Simulation summary

ordered Sn0.6Si0.4 [R3m, No. 160]
functional: PBEsol
V/N: 28.4 Å³/atom

MgZnO2 [P3m1], +3% biaxial strain in the (0001) plane, other dimensions held
functional: PBEsol
elastic strain energy: 19.02 meV/atom
direction-averaged in-plane stress σ_ip (positive for tension): 8.280 GPa